Formula & Theory & Remark & Result \\
\hline
LaAl0.25Sc0.75O3/YLuO3 on LaAl0.25Sc0.75O3(001) & a dielectric-dependent hybrid+SOC & this method failed a lab check: barrier for electrons & electron barrier from the first layer into the second 0.340 eV \\
β-Al$_{0.25}$In$_{0.25}$Ga$_{1.5}$O$_{3}$/β-Al$_{1.5}$In$_{0.25}$Ga$_{0.25}$O$_{3}$ heterojunction, coherently strained to (001)-oriented β-Ga$_{2}$O$_{3}$ & a dielectric-dependent hybrid+SOC & - & electron barrier from the first layer into the second 0.859 eV; computed first layer's gap 5.036 eV; computed second layer's gap 6.210 eV \\
MgS/ZnS$_{0.3125}$Se$_{0.4375}$Te$_{0.25}$ heterojunction, coherently strained to (110)-oriented GaAs & HSE06+SOC & - & electron barrier from the first layer into the second -0.581 eV; hole barrier from the first layer into the second -1.920 eV; computed first layer's gap 4.532 eV; computed second layer's gap 2.031 eV \\
Ba$_{0.5}$Sr$_{0.5}$Hf$_{0.5}$Ge$_{0.5}$O$_{3}$/La$_{0.5}$Bi$_{0.5}$Al$_{0.25}$Sc$_{0.75}$O$_{3}$ heterojunction, coherently strained to (001)-oriented KNbO$_{3}$ & a dielectric-dependent hybrid+SOC & this method failed a lab check: barrier for electrons & electron barrier from the first layer into the second -1.620 eV \\
Al$_{0.3125}$Ga$_{0.6875}$As$_{0.125}$Sb$_{0.875}$/InAs heterojunction, coherently strained to (001)-oriented InAs & HSE06+SOC & - & electron barrier from the first layer into the second -1.039 eV; hole barrier from the first layer into the second 0.421 eV; computed first layer's gap 0.918 eV; computed second layer's gap 0.300 eV \\
ZnS0.3125Te0.6875/MgS on ZnSe(001) & HSE06+SOC & - & electron barrier from the first layer into the second 0.271 eV; hole barrier from the first layer into the second 2.594 eV; computed first layer's gap 1.674 eV; computed second layer's gap 4.539 eV \\
CdS$_{0.5625}$Te$_{0.4375}$/CdSe heterojunction, coherently strained to (001)-oriented GaSb & HSE06+SOC & - & electron barrier from the first layer into the second -0.245 eV; hole barrier from the first layer into the second 0.325 eV; computed first layer's gap 1.308 eV; computed second layer's gap 1.388 eV \\
GaAs$_{0.25}$Sb$_{0.75}$/GaSb heterojunction, coherently strained to (001)-oriented GaSb & HSE06+SOC & - & electron barrier from the first layer into the second 0.293 eV; hole barrier from the first layer into the second -0.029 eV; computed first layer's gap 0.325 eV; computed second layer's gap 0.589 eV \\
MgS$_{0.4375}$Te$_{0.5625}$/AlAs$_{0.0625}$Sb$_{0.9375}$ heterojunction, coherently strained to (110)-oriented InAs & HSE06+SOC & this method failed a lab check: barrier for electrons & electron barrier from the first layer into the second 0.117 eV \\
Al$_{0.5625}$Ga$_{0.4375}$P/Al$_{0.8125}$Ga$_{0.1875}$P heterojunction, coherently strained to (001)-oriented Al$_{0.8125}$Ga$_{0.1875}$P & HSE06+SOC & - & electron barrier from the first layer into the second -0.130 eV; hole barrier from the first layer into the second 0.152 eV; computed first layer's gap 2.223 eV; computed second layer's gap 2.245 eV \\
In$_{0.6875}$Al$_{0.3125}$As$_{0.9375}$Sb$_{0.0625}$/InAs heterojunction, coherently strained to (110)-oriented InAs & HSE06+SOC & - & electron barrier from the first layer into the second -0.296 eV; hole barrier from the first layer into the second -0.011 eV; computed first layer's gap 0.607 eV; computed second layer's gap 0.300 eV \\
GaN/Al$_{0.75}$Ga$_{0.25}$N heterojunction, coherently strained to (0001)-oriented GaN & HSE06+SOC & - & electron barrier from the first layer into the second 0.895 eV; computed first layer's gap 3.223 eV; computed second layer's gap 4.544 eV \\
In$_{0.0625}$Ga$_{0.9375}$As/In$_{0.375}$Al$_{0.625}$P heterojunction, coherently strained to (001)-oriented GaAs & HSE06+SOC & - & electron barrier from the first layer into the second 0.119 eV; hole barrier from the first layer into the second 0.830 eV; computed first layer's gap 1.191 eV; computed second layer's gap 2.141 eV \\
In$_{0.5}$Al$_{0.5}$As/In$_{0.6875}$Al$_{0.3125}$As$_{0.375}$P$_{0.625}$ heterojunction, coherently strained to (001)-oriented In$_{0.75}$Al$_{0.25}$P & HSE06+SOC & - & electron barrier from the first layer into the second 0.002 eV; hole barrier from the first layer into the second 0.181 eV; computed first layer's gap 1.485 eV; computed second layer's gap 1.669 eV \\
In$_{0.6875}$Al$_{0.3125}$As/In$_{0.625}$Ga$_{0.375}$As$_{0.8125}$Sb$_{0.1875}$ heterojunction, coherently strained to (001)-oriented In$_{0.6875}$Al$_{0.3125}$As & HSE06+SOC & - & electron barrier from the first layer into the second -0.292 eV; hole barrier from the first layer into the second -0.381 eV; computed first layer's gap 0.980 eV; computed second layer's gap 0.307 eV \\
Hg$_{0.625}$Zn$_{0.375}$Se/Cd$_{0.375}$Mg$_{0.625}$S$_{0.0625}$Se$_{0.9375}$ heterojunction, coherently strained to (110)-oriented Hg$_{0.625}$Zn$_{0.375}$Se & HSE06+SOC & - & electron barrier from the first layer into the second 1.247 eV; hole barrier from the first layer into the second 0.816 eV; computed first layer's gap 0.538 eV; computed second layer's gap 2.600 eV \\
β-Ga2O3/β-In0.5Ga1.5O3 on β-In0.25Ga1.75O3(−201) & a dielectric-dependent hybrid+SOC & - & electron barrier from the first layer into the second -0.040 eV; computed first layer's gap 4.803 eV; computed second layer's gap 4.544 eV \\
AlAs0.9375Sb0.0625/In0.0625Ga0.9375As on GaAs(001) & HSE06+SOC & - & electron barrier from the first layer into the second -0.150 eV; hole barrier from the first layer into the second -0.436 eV; computed first layer's gap 1.778 eV; computed second layer's gap 1.191 eV \\
β-Al$_{0.75}$In$_{0.25}$GaO$_{3}$/β-Al$_{1.25}$Ga$_{0.75}$O$_{3}$ heterojunction, coherently strained to (010)-oriented β-Al$_{1.25}$Ga$_{0.75}$O$_{3}$ & a dielectric-dependent hybrid+SOC & - & electron barrier from the first layer into the second 0.893 eV; computed first layer's gap 5.682 eV; computed second layer's gap 6.737 eV \\
In$_{0.5625}$Al$_{0.4375}$P/Al$_{0.125}$Ga$_{0.875}$As heterojunction, coherently strained to (001)-oriented GaAs & HSE06+SOC & - & electron barrier from the first layer into the second -0.143 eV; hole barrier from the first layer into the second -0.621 eV; computed first layer's gap 2.203 eV; computed second layer's gap 1.439 eV \\
ZnS$_{0.875}$Te$_{0.125}$/Hg$_{0.125}$Zn$_{0.875}$S heterojunction, coherently strained to (001)-oriented ZnS$_{0.875}$Te$_{0.125}$ & HSE06+SOC & - & electron barrier from the first layer into the second -0.310 eV; hole barrier from the first layer into the second 0.431 eV; computed first layer's gap 2.626 eV; computed second layer's gap 2.746 eV \\
β-Al0.5In0.25Ga1.25O3/β-Al1.5In0.5O3 on β-Al0.5In0.25Ga1.25O3(−201) & a dielectric-dependent hybrid+SOC & - & electron barrier from the first layer into the second 0.739 eV; computed first layer's gap 5.127 eV; computed second layer's gap 6.099 eV \\
Sr$_{0.5}$Ca$_{0.5}$ZrO$_{3}$/SrSnO$_{3}$ heterojunction, coherently strained to (001)-oriented Sr$_{0.5}$Ca$_{0.5}$ZrO$_{3}$ & a dielectric-dependent hybrid+SOC & this method failed a lab check: barrier for electrons & electron barrier from the first layer into the second -1.883 eV \\
Ge/Si$_{0.125}$Ge$_{0.875}$ heterojunction, coherently strained to (001)-oriented Ge & HSE06+SOC & - & electron barrier from the first layer into the second 0.016 eV; hole barrier from the first layer into the second 0.079 eV; computed first layer's gap 0.716 eV; computed second layer's gap 0.811 eV \\
In$_{0.3125}$Ga$_{0.6875}$As$_{0.4375}$P$_{0.125}$Sb$_{0.4375}$/Hg$_{0.375}$Mg$_{0.625}$Se$_{0.8125}$Te$_{0.1875}$ heterojunction, coherently strained to (110)-oriented InAs & HSE06+SOC & this method failed a lab check: barrier for electrons & electron barrier from the first layer into the second 0.194 eV \\
BaZrO$_{3}$/BaZr$_{0.5}$Ti$_{0.5}$O$_{3}$ heterojunction, coherently strained to (001)-oriented BaZrO$_{3}$ & a dielectric-dependent hybrid+SOC & this method failed a lab check: barrier for electrons & electron barrier from the first layer into the second -0.885 eV \\
In$_{0.625}$Al$_{0.375}$P/Zn$_{0.375}$Cd$_{0.625}$S heterojunction, coherently strained to (110)-oriented Ge & HSE06+SOC & this method failed a lab check: barrier for electrons & electron barrier from the first layer into the second -0.551 eV \\
Al$_{0.625}$Ga$_{0.375}$As/GaAs heterojunction, coherently strained to (110)-oriented GaAs & HSE06+SOC & - & electron barrier from the first layer into the second -0.293 eV; hole barrier from the first layer into the second -0.354 eV; computed first layer's gap 1.952 eV; computed second layer's gap 1.304 eV \\
β-Al$_{0.5}$Ga$_{1.5}$O$_{3}$/β-Al$_{0.75}$Ga$_{1.25}$O$_{3}$ heterojunction, coherently strained to (010)-oriented β-Al$_{0.75}$Ga$_{1.25}$O$_{3}$ & a dielectric-dependent hybrid+SOC & - & electron barrier from the first layer into the second 0.298 eV; computed first layer's gap 5.624 eV; computed second layer's gap 5.973 eV \\
Hg$_{0.3125}$Cd$_{0.6875}$S/InP heterojunction, coherently strained to (110)-oriented InP & HSE06+SOC & this method failed a lab check: barrier for electrons & electron barrier from the first layer into the second 0.493 eV \\
GaAs/In$_{0.1875}$Ga$_{0.8125}$As heterojunction, coherently strained to (001)-oriented GaAs & HSE06+SOC & - & electron barrier from the first layer into the second -0.192 eV; hole barrier from the first layer into the second -0.078 eV; computed first layer's gap 1.304 eV; computed second layer's gap 1.035 eV \\
K0.5Ag0.5Ta0.25Nb0.75O3/K0.5Ag0.5TaO3 on KTaO3(001) & a dielectric-dependent hybrid+SOC & this method failed a lab check: barrier for electrons & electron barrier from the first layer into the second 0.639 eV \\